1. MnCr3Al2B4 in Cm: optB88-vdW+SOC (remark: doubtful: it includes the strain energy of another functional's geometry) enthalpy of mixing ΔH<sub>mix</sub> from the Cmmm end members Mn<sub>2</sub>AlB<sub>2</sub> and Cr<sub>2</sub>AlB<sub>2</sub> -10.74 meV atom⁻¹